Computed values

Ta₁₁Cr (No. 65), +0.8% biaxial strain in the (001) plane by r2SCAN => calculated Eg 0.0 eV
La₃Rh₄Sn₄ (No. 71) by r2SCAN => atomic volume 24 Å3/atom